gas-phase dissociative electron attachment e⁻ + GeCpCl3 → GeCpCl2 + Cl⁻ / B2GP-PLYP-D3(BJ)//ωB97X-D3(BJ) (remark: not checked against measurements) / thermochemical reaction threshold ΔE(0 K) 0.44 eV
reaction SnCl₃(NH₂)(g) + e⁻ → SnCl₃⁻(g) + NH₂(g) / CCSD(T)//ωB97X-D3(BJ) (remark: not checked against measurements) / thermochemical reaction threshold ΔE(0 K) -1.02 eV
the gas-phase dissociative ionization e⁻ + RhH2Cl → RhHCl + H⁺ + 2 e⁻ / r2SCAN-D4//ωB97X-D3(BJ) (remark: not checked against measurements; a species has a lower, rearranged form) / thermochemical reaction threshold ΔE(0 K) 16.43 eV
gas-phase reaction e + ZrCl₃(OAc) → ZrCl₂(OAc) + Cl⁺ + 2e / ωB97M-V//ωB97X-D3(BJ) (remark: not checked against measurements) / thermochemical reaction threshold ΔE(0 K) 17.67 eV
gas-phase dissociative electron attachment e⁻ + FeCpMe(CO) → FeMe(CO)⁻ + Cp / B2GP-PLYP-D3(BJ)//ωB97X-D3(BJ) (remark: not checked against measurements) / thermochemical reaction threshold ΔE(0 K) 2.62 eV
gas-phase dissociative electron attachment e⁻ + RuMe(CO)2 → Ru(CO)2 + CH3⁻ / ωB97M-V//ωB97X-D3(BJ) (remark: not checked against measurements) / thermochemical reaction threshold ΔE(0 K) 2.25 eV
gas-phase electron–SbFCl₂ collision process yielding the SbFCl⁺ fragment ion, a neutral Cl atom and 2 free electrons / ωB97M-V//ωB97X-D3(BJ) (remark: not checked against measurements) / thermochemical reaction threshold ΔE(0 K) 11.93 eV
gas-phase DEA reaction GeH₂(OH) + e⁻ → GeH(OH)⁻ + H / r2SCAN-D4//ωB97X-D3(BJ) (remark: not checked against measurements) / thermochemical reaction threshold ΔE(0 K) 1.21 eV
gas-phase ion-pair dissociation e⁻ + H₂SO₄ → HOSO₃⁻ + H⁺ + e⁻, parent molecule: sulfuric acid / CCSD(T)//ωB97X-D3(BJ) (remark: not checked against measurements) / thermochemical reaction threshold ΔE(0 K) 13.48 eV
ionizing electron–Ta(SH)₂ collision producing Ta(SH) + SH⁺ + 2e in the gas phase / B2GP-PLYP-D3(BJ)//ωB97X-D3(BJ) (remark: not checked against measurements; a ground state's spin is unsure; spin-contaminated) / thermochemical reaction threshold ΔE(0 K) 14.34 eV
gas-phase reaction e + GeClI₂ → GeI₂ + Cl⁺ + 2e / r2SCAN-D4//ωB97X-D3(BJ) (remark: not checked against measurements) / thermochemical reaction threshold ΔE(0 K) 15.41 eV
the gas-phase dissociative ionization e⁻ + SiH2F2 → SiHF2⁺ + H + 2 e⁻ / CCSD(T)//ωB97X-D3(BJ) (remark: not checked against measurements) / thermochemical reaction threshold ΔE(0 K) 12.46 eV